Ti<sub>2</sub>SO(010) surface (Imm2), t<sub>film</sub> = 6.1 Å by DFT (PBEsol) -> work function Φ 3.55 eV
zinc-blende gallium antimonide (F-43m), Sb<sub>Ga</sub><sup>0</sup> center, 32-site supercell, μ_Sb at the Sb-rich limit by PBEsol+D3(BJ) (remark: doubtful: it includes the strain energy of another functional's geometry) -> formation energy E<sub>f</sub> 1.26 eV
MoGeSi (I4mm), Ga<sub>Ge</sub> center, site fraction 1/9 by DFT (PBE) (remark: doubtful) -> electronic density of states near the Fermi level (within about 0.4 eV) 0.200 states/eV per atom
K2Ag2SeTe (P4mm), neutral K interstitial, 24-atom cell, from the pure elements by DFT (PBEsol) -> formation energy E<sub>f</sub> 1.62 eV
2H-tin(IV) sulfide (P-3m1), nanosheet, 1 ML by HSE06 hybrid DFT -> electron affinity (EA) 4.95 eV [lab value: SnS2 (P-3m1): electron affinity = 4.2 eV]
InAlS3 (Cm) by PET-OMAD-S (machine-learned potential) -> bulk modulus B 66 GPa
ReSTe (I-4m2), H<sub>i</sub><sup>0</sup> center, simulation box of 24 atoms by r2SCAN meta-GGA -> displacement d<sub>max</sub> of the most displaced host atom 0.086 Å
Pd<sub>2</sub>PtNi<sub>12</sub> (C2/m) by EAM (force field) -> G<sub>VRH</sub> 66.01 GPa, Young's modulus (Voigt–Reuss–Hill average) 175.8 GPa, highest Γ-point phonon frequency of the simulation cell 299.0 cm⁻¹, mixing energy relative to PdNi<sub>4</sub> and PtNi<sub>4</sub> in the R-3m structure 12.30 meV per atom, Poisson's ratio (Hill) 0.332, polycrystalline longitudinal elastic wave velocity v<sub>l</sub> 5.006 km s⁻¹
1T-hafnium diselenide, nanosheet, 1 ML by PBE+rVV10L -> electron affinity (EA) 4.99 eV
NbS (P-6m2), (11-20) surface, 8.2 Å film by MS2 -> work function Φ 4.03 eV
C54 TiGe2 (Fddd), Al substituting for Ge, 1 in 24 by DFT (PBEsol) -> a-axis length 4.985 Å, b lattice parameter 8.520 Å, unit-cell parameter c 8.760 Å, average distance from the dopant site to its 10 nearest neighbors 2.764 Å, change in cell volume per atom 0.140 %
InAu2BiSb2 (R3m), neutral Au vacancy (8-fold site), 24-atom cell by DFT (PBE) -> average outward relaxation of the first-neighbor shell around the defect -0.177 Å, displacement d<sub>max</sub> of the most displaced host atom 0.487 Å
corundum-type rhodium sesquioxide by DFT (PBEsol) -> a-axis length 5.139 Å, unit-cell parameter c 13.90 Å, volumetric mass density 7.956 g cm⁻³, average distance from each atom to its closest neighbor 2.032 Å, shortest interatomic contact 2.032 Å [lab value: a = 5.108, c = 13.87 Å (corundum, low-temperature modification), density = 8.2 g/cm³ (hexagonal, 298 K)]
L12 PtNi3 (Pm-3m), (111) surface, 6.3 Å film by DFT (PBEsol) (remark: doubtful) -> magnetic moment 0.69 μB/atom
Sn<sub>2</sub>Si<sub>2</sub>CGe<sub>3</sub> (Pmm2), Ga<sub>Sn</sub> center (next to 2 C), 25% Ga doping by DFT (PBEsol) -> electronic density of states near the Fermi level (within about 0.4 eV) 0.179 states/eV per atom
GeSb2Te4 (R3m), Se substituting for Te (next to 3 Sb), 1 in 16 by PET-OMat-S (machine-learned potential) (remark: doubtful: it includes the strain energy of another functional's geometry) -> energy of substitution -0.12 eV
TaVN<sub>2</sub> (P-6) by PET-OMat-S (machine-learned potential) -> bulk modulus B 302 GPa
ordered In<sub>0.5</sub>Al<sub>0.5</sub>Sb(11-20) surface (R3m), t<sub>film</sub> = 4.5 Å by HSE06@PBE -> calculated energy band gap 1.76 eV
CuPt-ordered In<sub>0.5</sub>Ga<sub>0.5</sub>P(11-20) surface (R3m), t<sub>film</sub> = 8.1 Å by DFT (PBEsol) -> electron affinity (EA) 3.92 eV
ordered W<sub>0.5</sub>Mo<sub>0.5</sub>Al<sub>5</sub> (P312), V<sub>Al</sub><sup>0</sup> center (site 3 of 5), simulation box of 36 atoms by DFT (PBE) -> electronic density of states near the Fermi level (within about 0.4 eV) 0.286 states/eV per atom
WSSe (P-3m1), sheet, 4 layers by r2SCAN meta-GGA -> hole conductivity effective mass (directional harmonic mean) 0.683 m0
RuPdGe<sub>2</sub>(100) surface (P2<sub>1</sub>), t<sub>film</sub> = 14.7 Å by DFT (PBEsol) (remark: doubtful) -> work function Φ 4.40 eV
Sc<sub>2</sub>Ge<sub>2</sub>S<sub>5</sub> (P-3m1), nanosheet, 1 ML by HSE06 hybrid DFT -> electron affinity (EA) 4.81 eV
Hf<sub>4</sub>CN<sub>3</sub> (Pm-3m), Ta<sub>Hf</sub> center (next to 2 C and 4 N), site fraction 1/16 by DFT (PBEsol) -> electronic density of states near the Fermi level (within about 0.4 eV) 0.282 states/eV per atom